{"compound": "Ru(CO)4 adsorbed on Al-terminated RuAl(100) precovered with 1.9 CH3CH(CH2)CH3 per nm²", "system": "1.07 nm² cell", "method": "rev-vdW-DF2", "remark": "an adsorbed state may be short-lived; it may split as it lands", "shortest Ru–Al bond length between adsorbate and surface [Å]": 2.58, "shortest C–Ru bond length between adsorbate and surface [Å]": 2.02, "shortest C–Al bond length between adsorbate and surface [Å]": 2.15, "shortest O–Al bond length between adsorbate and surface [Å]": 1.91, "longest Ru-C bond length in the adsorbate [Å]": 2.29, "longest C-O bond length in the adsorbate [Å]": 1.32}